Calculated properties

Compound; Symmetry; System; Theory; Remark; Result
Cr2MnO8W; Cmmm, orthorhombic; neutral V_{O} (next to 2 Cr and 1 Mn), cell size N_atoms = 24; HSE06; not the ground state; "density of electronic states g(E) within roughly 0.4 eV on either side of the Fermi level 0.001 states/eV per atom; net spin magnetization integrated over the cell 20 Bohr magnetons; largest atomic spin magnetic moment 3.502 Bohr magnetons"
B2NiRu2; P4/mbm, tetragonal; Co_{Ru}, 1 out of 16; HSE06; -; density of electronic states g(E) within roughly 0.4 eV on either side of the Fermi level 0.426 states/eV per atom
O2Ru; Pa-3, cubic; Se_{Ru}, with 12.5% selenium; r2SCAN; -; density of electronic states g(E) within roughly 0.4 eV on either side of the Fermi level 0.522 states/eV per atom
L10 CoPt; P4/mmm, tetragonal; Lu_{Pt}, 1 out of 16; PBEsol; -; "density of electronic states g(E) within roughly 0.4 eV on either side of the Fermi level 1.180 states/eV per atom; spin polarization P close to the Fermi level -56.92 %; net spin magnetization integrated over the cell 33.69 Bohr magnetons; largest atomic spin magnetic moment 1.843 Bohr magnetons"
Fe3IrSc2; R-3m, rhombohedral; Ni_{Fe}, 1 out of 12; HSE06; -; "density of electronic states g(E) within roughly 0.4 eV on either side of the Fermi level 0.315 states/eV per atom; spin polarization P close to the Fermi level -18.58 %; net spin magnetization integrated over the cell 26.18 Bohr magnetons; largest atomic spin magnetic moment 3.013 Bohr magnetons"
Al5Ni2Ru3; P2/m, monoclinic; Mn_{Ru} (site 2 of 2), with 16.7% manganese; TPSS; -; "density of electronic states g(E) within roughly 0.4 eV on either side of the Fermi level 0.365 states/eV per atom; spin polarization P close to the Fermi level -22.56 %; net spin magnetization integrated over the cell 2.625 Bohr magnetons; largest atomic spin magnetic moment 2.456 Bohr magnetons"
Ge2Ti3Zr; I4mm, tetragonal; neutral N_{i}, cell size N_atoms = 30; PBEsol; -; density of electronic states g(E) within roughly 0.4 eV on either side of the Fermi level 0.846 states/eV per atom
As2Cu4Y; P4_2/mnm, tetragonal; -; PBEsol; -; "density of electronic states g(E) within roughly 0.4 eV on either side of the Fermi level 0.272 states/eV per atom; Hill shear modulus 48.21 GPa; Young's modulus (Voigt–Reuss–Hill average) 127.8 GPa; single-crystal elastic constant C11 169.8 GPa; single-crystal elastic constant C12 106.4 GPa; single-crystal elastic constant C13 85.15 GPa"